Formula  Symmetry  Functional  Shear modulus [GPa]  Young's modulus [GPa]
CuTi₃S  #63  DFT (r2SCAN)  46  123
Ga₂Na₂S₃  #12  r2SCAN+rVV10  27  65
LaCsTe₂  #166  r2SCAN+rVV10  15  39
Ti₄LiN₄  #87  DFT (r2SCAN)  134  325
murdochite-type MnMg₆O₈  -  DFT (r2SCAN)  114  274
Y₂BaO₂  #139  r2SCAN+rVV10  19  48
Sn₄Ti₇  #166  DFT (r2SCAN)  46  121
NaNi2S2  P-3m1  DFT (r2SCAN)  32  84